Simulation summary

When Cl6 Mg1 Mn2 (C2/m, no. 12) is calculated with r2SCANh (remark: not the ground state), the computed widest band gap in the vicinity of the Fermi level is 4.250 eV, the computed E_gap (HOMO-LUMO) is 4.250 eV and the largest atomic spin magnetic moment is 4.603 μB.
We ran PET-OMat-S (machine-learned potential) on the (101̄0) Ga1 Ir1 V1 surface (P6̄2m, no. 189) (18.6 Å film) and found that its surface energy γ is 2.10 J m-2.